HSEsol gives Ga2SnTe (space group I-42d) a calculated band gap of 0.7 eV.